Formula, Symmetry, Theory, Remark, Result
AgInY, No. 189, DFT-PBEsol, -, formation energy -0.50 eV per atom
CuSSb, No. 62, DFT-PBEsol, without LO-TO splitting, highest zone-center phonon 328 cm⁻¹